DFT results

Calculations on C20H18 (space group C2) with r²SCAN+D3(BJ) yield a hole effective mass (harmonic mean over directions) of 3.130 m_0.
With TPSS, we obtain for BaPbHgO2I2 (space group Cm) a m_e* of 0.77 m_0.
Calculations on eriochalcite (H4CuO2Cl2) (at a pressure of 2.5 GPa) with r²SCAN+rVV10 yield a highest spin magnetic moment among all atomic sites of 0.662 μ_B.
With PBEsol, we obtain for CaIrPb2 (space group Cmcm) (-1% (001) biaxial strain) a theoretical VBM–CBM gap of 0.00 eV.